First-principles data

| Formula | System | Theory | Al 2p3/2 binding energy shift relative to the substrate peak [eV] | Initial-state part of BE(Al 2p3/2) − BE(substrate Al 2p3/2) [eV] | Final-state contribution to the Al 2p3/2 core-level shift relative to the substrate peak [eV] |
|---|---|---|---|---|---|
| bare alpha-Al2O3 (0001) | surface Al atom (bonded to 3 O, and to N of the adsorbate; 0.3 Å above the adsorbate-free surface's top heavy atom) beside intact adsorbed aniline, areal coverage of 0.73 per square nanometer | r2SCAN ΔSCF on r2SCAN+rVV10 geometries | -0.26 | -0.58 | 0.32 |